Calculated properties

adsorbate-free Co(0001), surface Co atom (bonded to 9 Co, and to Cl of the adsorbate; 0.1 Å above the adsorbate-free surface's top heavy atom; one of 9 alike) beside reacted PCl3 (split into P (on Co) and 3 × Cl (on Co)), coverage 1.19 per nm² / r²SCAN ΔSCF on r²SCAN+rVV10 geometries (remark: its lab check passed, but had no case like this; other products may be lower; about the mean of a spin-split line) / cobalt 2p3/2 core-electron binding energy shift (ΔCEBE) from the same level in the substrate: -0.14 eV / initial-state term of ΔE_B(Co 2p3/2) relative to the substrate line: -0.16 eV / final-state relaxation term in BE(Co 2p3/2) − BE(substrate Co 2p3/2): 0.02 eV
bare CoSi2(111), ending in a Si-Co-Si trilayer, surface Co atom (bonded to 6 Si, and to O and W of the adsorbate; 0.5 Å below the adsorbate-free surface's top heavy atom) beside reacted WOCl4 (split into Cl2OW (on Co and Si), Cl (on Si) and Cl (on Co and Si)), coverage 0.91 per nm² / r²SCAN ΔSCF on r²SCAN+rVV10 geometries (remark: its lab check passed, but had no case like this; other products may be lower) / cobalt 2p3/2 core-electron binding energy shift (ΔCEBE) from the same level in the substrate: -0.20 eV / initial-state term of ΔE_B(Co 2p3/2) relative to the substrate line: 0.11 eV / final-state relaxation term in BE(Co 2p3/2) − BE(substrate Co 2p3/2): -0.31 eV